Simulation summary

hydroxylated monoclinic HfO2(001), with 7.6 bridging OH per nm², C atom (in C11H24HfN3; bonded to 3 H and N; C-N 1.46 Å; one of 4 alike) of reacted HfCp(NMe2)3 (turned into C11H24HfN3 (with H from the slab, on Hf and O)), coverage 0.95 per nm²
functional: r²SCAN ΔSCF on r²SCAN+rVV10 geometries
remark: its lab check passed, but had no case like this; other products may be lower
binding energy E_b of the carbon 1s level with respect to the vacuum level of the surface without adsorbates (calibrated to one measured line): 291.00 eV

non-crystalline Ga-Zn oxide of metal composition Ga:Zn = 1:1, Zn atom (bonded to 4 O; 3.77 Å from the defect) at an O vacancy (charge +2; the missing O was bonded to 2 Ga and 2 Zn; nearest metals Ga at 1.9 Å, Zn at 2.2 Å, Zn at 2.3 Å, Ga at 3.3 Å and Zn at 3.6 Å)
functional: r²SCAN
remark: not checked against measurements; a learned potential made the glass; includes a lasting rearrangement of the glass; without the cell's charged background, about 0.2 eV higher per unit of positive charge; with the core hole its sign may differ
initial-state ΔBE(Zn 1s) vs. the Zn mean in the defect-free film: 0.12 eV
initial-state ΔBE(Zn 1s) vs. the same atom without the defect: 0.23 eV

PH3 adspecies on the Si termination of Mo5Si3(110)
functional: optB88-vdW//rev-vdW-DF2
remark: the same calculation in rev-vdW-DF2 missed its lab check
binding energy to the surface (negative if bound): -1.31 eV

hafnon (HfSiO4), vacant oxygen site neighboring substitutional aluminum on the silicon site, charge 0, spin 1/2, about Cs symmetry, nucleus: Al with 3 O at 1.72 Å, part of the defect and with the most spin
functional: HSE
remark: the isotropic part lacks core polarization
smallest-magnitude principal value of the ²⁷Al hyperfine tensor: 293 MHz
²⁷Al principal hyperfine constant A_ii (middle in magnitude): 294 MHz
largest-magnitude principal value of the ²⁷Al hyperfine tensor: 374 MHz

ZnO, vacant oxygen site neighboring substitutional nitrogen on the oxygen site, charge +2, Cs symmetry, local vibrational mode: the only one
functional: r²SCAN
remark: its lab check passed, but had no case like this
isotopic shift in harmonic frequency on replacing the defect's ¹⁴N with ¹⁵N: -19.7 1/cm

beta-Si3N4 (#176), substitutional titanium on the silicon site neighboring substitutional magnesium on the silicon site, ground-state configuration in each charge state
functional: r²SCAN
remark: not checked against measurements
lowest eigenvalue of the elastic dipole tensor in charge state 0 (positive for lattice expansion): 9.6 eV
intermediate eigenvalue of the elastic dipole tensor in charge state 0 (positive for lattice expansion): 20.2 eV
elastic dipole tensor, max. principal value (q = 0, > 0 for expansion): 34.3 eV

non-crystalline Ga-Zn oxide of metal composition Ga:Zn = 2:1, Zn atom (bonded to 5 O at 1.95 to 2.36 Å), quenched structure 3, no defects
functional: r²SCAN with semicore states
remark: such values missed their lab check; a learned potential made the glass
⁶⁷Zn quadrupole coupling constant (C_Q): -15.6 MHz

the gas-phase protolysis CoCl2 + HCOOH → Co(HCOO)Cl + HCl
functional: PBE0-D3(BJ)//ωB97X-D3(BJ)
remark: the same calculation in ωB97M-V missed its lab check on transition metals' reaction enthalpies
H(products) − H(reactants) at 298 K: 4.3 kJ mol⁻¹

amorphous In-Ga-Zn oxide (In:Ga:Zn = 3:2:1), O atom (bonded to 2 In and 2 Ga; 2.00 Å from the defect) at an O vacancy with one H 2.4 Å away (charge -1; as H on metal; the missing O was bonded to 1 In, 1 Ga and 2 Zn; the metals nearest to the vacant site are In at 1.7 Å, In at 1.9 Å, Ga at 2.5 Å, In at 2.5 Å and In at 3.4 Å)
functional: HSE06 on r²SCAN geometries
remark: such values missed their lab check; a learned potential made the glass; it may ionize in a larger cell; metals trap two of the electrons, and in HSE06 such forms are almost never as stable as charge +1
¹⁷O quadrupolar coupling constant C_Q: -4.86 MHz

Li-doped wurtzite ZnO with 4.17% cation substitution and compensating O vacancies on 2.08% of O sites, zero stress, single Zn46Li2O47 SQS, monodomain state
functional: r²SCAN
remark: not checked against measurements
elastic constant C11: 194 GPa
elastic constant C12: 118 GPa
elastic constant C13: 103 GPa
elastic constant C33: 200 GPa
elastic constant C44: 35 GPa

hydroxylated m-ZrO2(001) (7.5 bridging OH/nm²) after adsorption of 0.9 HF/nm², reaction HF(g) → HF(surface, split or whole), surface unit cell of 1.07 nm²
functional: r²SCAN+rVV10
remark: not checked against measurements
mean differential reaction energy over the range from zero to this coverage: -1.56 eV

MoBr4* + H* → MoBr3* + HBr* over the Mo/Si-terminated (110) face of tetragonal MoSi2
functional: RPBE//rev-vdW-DF2
remark: the saddle is only one stage's, and another may be higher; DFT didn't follow the whole path; the saddle is mainly another motion than the bond's breaking
activation barrier from reactants adsorbed at infinite separation: 1.86 eV

NiAl (Pm-3m), randomly placed Ge atoms on Al sites, 6.1 per 100 lattice sites, or 12% of the Al sites
functional: r²SCAN on PBEsol geometries
approximate Ni share of the projected DOS at the Fermi level: 89 %
approximate Al share of the projected DOS at the Fermi level: 8 %
approximate Ge share of the projected DOS at the Fermi level: 3 %

A-La2O3, hydrogen interstitial defect neighboring a hydrogen interstitial defect, charge 0, C2h symmetry, local vibrational mode: the 3rd highest of 4, mainly a rattling of the whole H2 molecule
functional: PBEsol at r²SCAN's lattice
harmonic vibrational wavenumber: 690 1/cm

Al3Sc (#221), L1_2, 4 GPa constant pressure, tensile load along [111], other stress components relaxed, stress and strain referenced to the state under pressure
functional: r²SCAN
σ_true (tension, ε = 15%): 19.4 GPa

In2O3:B (Ia-3, [B] = 9.5×10²⁰ cm⁻³, 3.12% of In sites), neutral impurity under periodic boundary conditions, site surrounded by 6 O, site-symmetry group 1, cell held at the undoped r2SCAN lattice, without spin-orbit coupling
functional: LAK on r²SCAN geometries
remark: not checked against measurements; another form is close in energy, and other methods may prefer it
calculated ⟨E⟩ − E_v of the impurity band in the bandgap: 0.23 eV
calculated lowest energy of the dopant-induced band in the gap, referenced to the top of the valence band: 0.05 eV
calculated maximum energy of the in-gap impurity band (IB), referenced to E_v: 0.39 eV
fractional occupation of the impurity band in the band gap: 100 %
B-projected weight of the in-gap impurity band: 0.0 %
proportion of the impurity-induced gap states on the boron atom's nearest neighbours: 51 %

amorphous In-Ga-Zn oxide (In:Ga:Zn = 2:1:3), O atom (of a hydroxyl; neighbours Zn at 2.06 Å (which has 4 O), In at 2.08 Å (5 O), Zn at 2.26 Å (5 O); H at 1.039 Å; 1.04 Å from the defect) at an O vacancy holding two H (charge +2; as one H on metal and a hydroxyl; the missing O was bonded to 3 In and 1 Zn; nearest metals In at 2.0 Å, Zn at 2.3 Å, In at 2.4 Å, In at 2.8 Å and Zn at 2.8 Å)
functional: r²SCAN
remark: such values missed their lab check; a learned potential made the glass
¹⁷O quadrupolar coupling constant C_Q: 3.62 MHz
asymmetry parameter η of the electric field gradient tensor: 0.31

single Re atom on unsupported 1H-phase TaS2 monolayer with one substitutional O at an upper-face S site
functional: RPBE on rev-vdW-DF2 geometries
remark: not checked against measurements
permeation barrier through the sheet from the upper side, relative to the adsorption site where the atom lands: 3.05 eV
E_a for penetration of the sheet from below, from the landing site: 3.55 eV

[Pb(C6H6O7)(H2O)5](aq), distorted pentagonal pyramidal, singlet, ligand bound by 1 carboxyl O, protonated at alcohol O and carboxyl O; ligand, in any protonation state: citrate
functional: B3LYP-D4/C-PCM with no outer waters
Pb-O(carboxy) bond length: 2.357 Å
minimum Pb–O(H2O) bond distance: 2.643 Å
longest Pb–OH2 bond length: 2.763 Å

HfZrO4 (#7), substitutional carbon on the oxygen site neighboring substitutional carbon on the oxygen site, polar orthorhombic phase, Hf and Zr in alternate (001) planes, charge -1, spin 1/2, on the O site with 2 Hf and 2 Zr at a mean 2.19 Å and the O site with 2 Hf and 2 Zr at a mean 2.19 Å, about C1 symmetry, nucleus: Zr with 6 O at 2.04 to 2.76 Å and 2 C at 2.17 to 2.21 Å, 2.21 Å from the atom with the most spin
functional: HSE
remark: not checked against measurements; this charge is never the stable one
⁹¹Zr nuclear quadrupole coupling constant (NQCC): 73.8 MHz
η_Q: 0.17

RhSi (#62), vacancy-assisted zinc migration, Si sublattice, paired with V_Si, lattice parameters b < a < c
functional: PBEsol on r²SCAN geometries
remark: not checked against measurements
E_b(solute–vacancy), with E_b > 0 for attraction: 0.08 eV

gaseous Mg(hfac), name: (hexafluoroacetylacetonato)magnesium
functional: ωB97M-V//ωB97X-D3(BJ)
remark: not checked against measurements
first adiabatic ionization energy: 6.64 eV

VN (#187), substitutional indium on the vanadium site
functional: PBEsol on r²SCAN geometries
remark: not checked against measurements; a structure wasn't relaxed in its final electronic state
solution energy of In relative to bulk In and bulk V: 6.87 eV

Ge, phosphorus interstitial defect, net charge -1 e
functional: HSE06 (partly with r²SCAN force constants) + T-matrix
remark: not checked against measurements; rough, as its electronic state depends on the k-points; rough, as an atom is too loosely held to be harmonic
lowest resonance frequency of phonon scattering from scattering phase shifts, sharp and broad resonances alike: 1.5 THz